Calculated properties

Q: What does ωB97M-V//r2SCAN+rVV10 give for HBr on wurtzite ZnO(0001) fluorinated with 5.6 nm⁻² bridging F (coverage 0.92 per nm², reacted: split into Br (on Zn) and H (on O), 1 Br-H bond opened) (remark: not checked against measurements; the slab has an unscreened polarization field)?
A: The reactive adsorption energy from the gas (negative if exothermic) is -1.60 eV.

Q: What does HSE06-D3//r2SCAN+rVV10 give for XeF2 adsorbed on Ge(100)-(2×1), with one OH and one H on each dimer, and every OH on the same side of the row (coverage 0.78 per nm², reacted: split into Xe (unbound) and 2 × F (on Ge), 2 Xe-F bonds opened) (remark: not checked against measurements; other products may be lower)?
A: The reactive adsorption energy from the gas (negative if exothermic) is -5.51 eV.

Task: estimate the ωB97M-V//r2SCAN+rVV10 result for hydroxylated MgO(111) carrying 13.1 bridging OH per square nanometre, with adsorbed CF2 (coverage 1.09 per nm², reacted: split into CHOF (with OH from the surface, unbound) and F (on Mg), 1 C-F bond opened) (remark: not checked against measurements; other products may be lower).
Answer: reactive adsorption energy from the gas (negative if exothermic) -2.33 eV

Task: estimate the RPBE-D3//r2SCAN+rVV10 result for SiMeCl3 adsorbed on bare monoclinic HfO2(-111) (coverage 0.76 per nm², reacted: split into SiCH3Cl2 (on Hf and O) and Cl (on Hf), 1 Si-Cl bond opened) (remark: not checked against measurements; other products may be lower).
Answer: reactive adsorption energy from the gas (negative if exothermic) -2.18 eV